Simulation summary

LuCuAs2 (P4/nmm, tetragonal), DFT-r2SCAN optimised crystal structure | HSE06 | v_F (Fermi-surface average): 13.6 ×10⁵ m/s
BaPd2Bi2 (P21/m, monoclinic), relaxed using the r2SCAN functional, b the shortest axis and c the longest | r2SCAN (remark: without dispersion, so weakly bound layers or chains may lie too far apart) | v_F (Fermi-surface average): 5.88 ×10⁵ m/s
Zr5GeSb3 (P63/mcm), r2SCAN structure | LAK | v_F (Fermi-surface average): 4.04 ×10⁵ m/s
LuAl (Pbcm, orthorhombic), geometry optimized at the r²SCAN level, axis convention c < a < b | LAK | v_F (Fermi-surface average): 3.23 ×10⁵ m/s
pentaniobium trisilicide (I4/mcm, tetragonal), DFT-r2SCAN optimised crystal structure | LAK | v_F (Fermi-surface average): 5.12 ×10⁵ m/s
LaRh2B2C (I4/mmm, tetragonal), DFT-r2SCAN optimised crystal structure | LAK | v_F (Fermi-surface average): 5.96 ×10⁵ m/s
NiRhP (P4/nmm, tetragonal), DFT-r2SCAN optimised crystal structure | r2SCAN | v_F (Fermi-surface average): 6.51 ×10⁵ m/s
La2Ni3 (Cmce, orthorhombic), relaxed using the r2SCAN functional, a the shortest axis and b the longest | PBEsol | v_F (Fermi-surface average): 2.70 ×10⁵ m/s
PtPb3Bi (P42/mnm, tetragonal), DFT-r2SCAN optimised crystal structure | r2SCAN (remark: without dispersion, so weakly bound layers or chains may lie too far apart) | v_F (Fermi-surface average): 6.71 ×10⁵ m/s
copper diselenide (Pa-3, cubic), DFT-r2SCAN optimised crystal structure | HSE06 | v_F (Fermi-surface average): 5.43 ×10⁵ m/s
Mg2Ir5AlB2 (P4/mbm), r2SCAN structure | LAK | v_F (Fermi-surface average): 7.01 ×10⁵ m/s
Al2CuMg (Cmcm), r2SCAN structure, axes a < c < b | PBEsol | v_F (Fermi-surface average): 10.3 ×10⁵ m/s
Ni13Ga9 (C2/m), r2SCAN structure, axes b < c < a | HSE06 | v_F (Fermi-surface average): 4.56 ×10⁵ m/s
hcp cesium, DFT-r2SCAN optimised crystal structure | HSE06 | v_F (Fermi-surface average): 6.68 ×10⁵ m/s
barium (Fm-3m, cubic), DFT-r2SCAN optimised crystal structure | HSE06 (remark: this method found a gap on its coarse mesh, which may be false; the lattice has imaginary phonons at 295 K in one or more functionals) | v_F (Fermi-surface average): 3.57 ×10⁵ m/s
Na3Cu4S4 (Pbam, orthorhombic), geometry optimized at the r²SCAN level, axis convention c < a < b | PBEsol | v_F (Fermi-surface average): 3.34 ×10⁵ m/s
SrZnSi (P63/mmc, hexagonal), DFT-r2SCAN optimised crystal structure | PBEsol | v_F (Fermi-surface average): 4.71 ×10⁵ m/s
B2 IrAl (Pm-3m), r2SCAN structure | r2SCAN | v_F (Fermi-surface average): 9.29 ×10⁵ m/s
LiCaGe2 (Pnma, orthorhombic), relaxed using the r2SCAN functional, b the shortest axis and c the longest | r2SCAN | v_F (Fermi-surface average): 4.62 ×10⁵ m/s
Li2RhGa (F-43m, cubic), DFT-r2SCAN optimised crystal structure | LAK | v_F (Fermi-surface average): 8.82 ×10⁵ m/s
YRhGe (Pnma, orthorhombic), relaxed using the r2SCAN functional, b the shortest axis and c the longest | r²SCAN + spin-orbit coupling | v_F (Fermi-surface average): 4.19 ×10⁵ m/s
ZrPt (Cmcm), r2SCAN structure, axes a < c < b | PBEsol (remark: the lattice has imaginary phonons at 295 K in one or more functionals) | v_F (Fermi-surface average): 5.33 ×10⁵ m/s
ZrMoSi (Pnma, orthorhombic), relaxed using the r2SCAN functional, b the shortest axis and c the longest | r²SCAN + spin-orbit coupling | v_F (Fermi-surface average): 3.85 ×10⁵ m/s
ZrW2 (Fd-3m), r2SCAN structure | HSE06 | v_F (Fermi-surface average): 7.85 ×10⁵ m/s
Sr5Sn3 (I4/mcm), r2SCAN structure | HSE06 (remark: the structure isn't fully relaxed; its Fermi surface is small, so slight doping could change this greatly) | v_F (Fermi-surface average): 3.03 ×10⁵ m/s
Li2AuTl (F-43m), r2SCAN structure | HSE06 (remark: the lattice has imaginary phonons at 295 K in one or more functionals) | v_F (Fermi-surface average): 12.2 ×10⁵ m/s
pentamagnesium digallide (Ibam, orthorhombic), geometry optimized at the r²SCAN level, axis convention c < a < b | r²SCAN + spin-orbit coupling | v_F (Fermi-surface average): 8.28 ×10⁵ m/s
SrAg5 (P6/mmm, hexagonal), DFT-r2SCAN optimised crystal structure | r²SCAN + spin-orbit coupling | v_F (Fermi-surface average): 10.1 ×10⁵ m/s
LaRhZn (Pnma, orthorhombic), relaxed using the r2SCAN functional, b the shortest axis and c the longest | LAK | v_F (Fermi-surface average): 3.80 ×10⁵ m/s
LiRhIn2 (Fm-3m, cubic), DFT-r2SCAN optimised crystal structure | r²SCAN + spin-orbit coupling | v_F (Fermi-surface average): 9.70 ×10⁵ m/s
B2 ScZn, DFT-r2SCAN optimised crystal structure | LAK | v_F (Fermi-surface average): 5.26 ×10⁵ m/s
LaB2C2 (P4/mbm), r2SCAN structure | PBEsol | v_F (Fermi-surface average): 7.37 ×10⁵ m/s